Computed values

hexagonal AgCuNi$_{2}$O$_{4}$ (P$\bar{6}$m2, hexagonal) by PBEsol+DMFT -> largest local d moment surviving at long times in the paramagnet 1.181 μ_B, largest instantaneous d-shell magnetic moment 1.577 μ_B, QP mass enhancement 3.575
monoclinic Cu$_{4}$AlGaS$_{6}$ (Cm, monoclinic) by MACE-MPA-0 (machine-learned potential) -> bulk modulus B$_{0}$ 73 GPa
cubic Y$_{3}$ScS$_{4}$ (Pm$\bar{3}$m, cubic) by r²SCAN -> cell volume per atom 20 Å³ per atom
trigonal NbMoSSe$_{3}$ (P3m1, trigonal) by rev-vdW-DF2 -> average DOS within approximately ±0.2 eV of the Fermi level 0.474 states/eV per atom